At the optB88-vdW level, Nb2Mo2AlC3 (space group P63/mmc) shows a DOS within ~0.4 eV of E_F of 0.494 states/eV per atom. According to r2SCAN+D3(BJ)-ATM, a (11-20)-oriented surface of ordered Cd0.4Zn0.6Se (space group R3m) (t_film = 4.1 Å) has a specific surface energy of 0.39 J/m2. At the HSE06 level, the point defect Hf_Zr in Zr3Mo3N4 (space group R32) (1/12 substitution) shows a DOS within ~0.4 eV of E_F of 0.371 states/eV per atom. At the HSE12 level, N substituting for C (next to 3 Ta and 3 W) in TaWMo2C4 (space group P3m1) (1 in 16) shows a DOS within ~0.4 eV of E_F of 0.211 states/eV per atom. At the PBEsol level, a neutral H vacancy (site 2 of 2) in K3H2GeNO3 (space group P-1) (40-atom cell) shows a total spin moment m_s of the cell of 1 Bohr magnetons and a largest single-site spin moment (m_max) of 0.254 Bohr magnetons. At the HSE06 level, Ba3Ca (space group P-6m2) shows a DOS within ~0.2 eV of E_F of 1.168 states/eV per atom and an average Fermi velocity of 2.488 10⁵ m/s. According to MACE-MPA-0 (machine-learned potential), WNi3Zn2 (space group P4/mmm) has an atomic volume of 12.5 Å³ per atom. According to r2SCAN, the neutral point defect V_Si (site 3 of 7) in Sn3Ge2Si7 (space group Cm) (36-atom supercell, referenced to the pure elements) has a formation energy of 0.34 eV.